Calculated properties

Q: What does DFT-PBEsol give for HfMoSi$_{4}$ in #67 (on the lattice of WMoSi4) (remark: doubtful)?
A: The density of states within about 0.4 eV of the Fermi energy is 0.293 states/eV per atom.

Q: What does TPSS give for Ta$_{2}$Nb$_{5}$C$_{7}$ in #12 (C2/m order with 38% unlike pairs) (remark: doubtful: it includes the strain energy of another functional's geometry)?
A: The energy relative to the C2/m ordering with 33% unlike pairs is -0.647 meV/atom.